Calculated properties

- gaseous Si(OMe)2(OEt)⁻, singlet, anion of: ethoxodimethoxosilicon: ωB97X-D3(BJ) shortest Si-O distance (center to ligand) 1.723 Å, longest Si-O distance (center to ligand) 1.756 Å, smallest O-Si-O angle 94 degrees, largest O-Si-O angle 101 degrees
- gaseous Si(OMe)3(iPr-amd), iPr-amd: N,N'-diisopropylacetamidinato: PBE0-D3(BJ) shortest Si-O distance (centre to ligand) 1.622 Å, longest Si-O distance (centre to ligand) 1.635 Å, shortest Si-N distance (centre to ligand) 1.758 Å, longest Si-N distance (centre to ligand) 2.597 Å, intrinsic atomic orbital charge on the central Si 1.73 e, Bader charge on the central Si 3.23 e
- SiO2 in P3121, α-quartz structure, in compression along [10-10], other stresses relaxed: r²SCAN shortest Si-O distance (among the unstrained crystal's neighbours, at the highest stress) 1.6 Å, longest Si-O distance (among the unstrained crystal's neighbours, at the highest stress) 1.63 Å
- gaseous Si(OMe)3(OCH2CF3)⁺, doublet, cation of: trimethoxy(2,2,2-trifluoroethoxy)silane: ωB97X-D3(BJ) shortest Si-O distance (center to ligand) 1.580 Å, longest Si-O distance (center to ligand) 1.778 Å, smallest O-Si-O angle 96 degrees, largest O-Si-O angle 119 degrees
- gaseous SiO(OH)2⁻, doublet, anion of: dihydroxooxosilicon: ωB97X-D3(BJ) shortest Si-O distance (center to ligand) 1.561 Å, longest Si-O distance (center to ligand) 1.700 Å, smallest O-Si-O angle 101 degrees, largest O-Si-O angle 116 degrees
- gaseous Si(OH)2, name: dihydroxosilicon: ωB97X-D3(BJ) shortest Si-O distance (center to ligand) 1.646 Å, longest Si-O distance (center to ligand) 1.666 Å, O-Si-O angle 99 degrees